Within r²SCAN, Tb2FeSi2 [C2/m] (remark: 4f levels left out) is found to have a calculated band gap of 0.0 eV.